crystal & space group & system & method & remark & net spin on the atom (in its Voronoi cell) [electrons] \\
\hline
4H-carborundum & P6$_3$mc, hexagonal & phosphorus incorporated on the silicon sublattice complexed with vanadium incorporated on the silicon sublattice, 4H polytype, charge +1, spin 1/2, on the quasi-cubic site of Si and the quasi-cubic site of Si, about C1 symmetry, nucleus: C with 3 Si at 1.87 to 1.89 Å and 1 V at 1.95 Å, 1.95 Å from the atom with the most spin & r2SCAN on HSE06 geometries & - & -0.019 \\
orthorhombic hafnium dioxide & Pca2$_1$, orthorhombic & Lu$_{Hf}$, charge 0, spin 1/2, about C1 symmetry, nucleus: Lu with 7 O at 2.13 to 2.43 Å, part of the defect, 4.66 Å from the atom with the most spin & DD-PBE0 on HSE06 geometries & a lower, rearranged state exists; the defect's images may have set the spin's place; the electron may be partly the host's own & 0.006 \\
HfZrO4 & Pc & Al on Zr's site next to Ti on Hf's site, polar orthorhombic phase, Hf and Zr in alternate (001) planes, charge -2, spin 1/2, about C1 symmetry, nucleus: Zr with 7 O at 2.05 to 2.23 Å, 3.4 Å from the atom with the most spin & r2SCAN on HSE06 geometries & - & 0.006 \\
elemental silicon-I & - & Sn$_{Si}$-Cr$_{i}$ pair, charge +1, spin 5/2, about C2v symmetry, nucleus: Si with 4 Si at 2.33 to 2.42 Å and 1 Cr at 2.48 Å, 2.48 Å from the atom with the most spin, mean of 2 alike & DD-PBE0 on HSE06 geometries & - & 0.110 \\